Calculated properties

SnMoS₄ (#187); rev-vdW-DF2 (remark: doubtful: the cell is unstable against strain in DFT); C11: 178.1 GPa; C12: 56.63 GPa; C13: 9.87 GPa; C33: 44.60 GPa; C44: -44.41 GPa
ZrSe₂ (#225); MACE-MPA-0 (machine-learned potential); C11: 105.7 GPa; C12: 63.03 GPa; C44: -6.44 GPa
Li₅As (#155); PET-MAD-S 1.6 (machine-learned potential); C11: 21.39 GPa; C12: 27.40 GPa; C13: 15.50 GPa; C33: 46.09 GPa; C44: 11.30 GPa
LiCdIn2 (F-43m); PET-MAD-S 1.6 (machine-learned potential); C11: 27.88 GPa; C12: 47.24 GPa; C44: 1.46 GPa